DFT results

Crystal, Space group, Functional, Shear modulus (VRH average) [GPa], Young's modulus (Voigt–Reuss–Hill average) [GPa]
PtIrNi2Si4, Pm, PET-OMat-S (machine-learned potential), 83.86, 217.5